Calculated properties

When a (1 0 0) slab of Ti₃Sn₂N₅ (titanium tin nitride) [C2/m] (15.0 Å slab) is calculated with GGA-PBEsol, the DOS near E_F (about ±0.2 eV) is 0.228 states/eV per atom.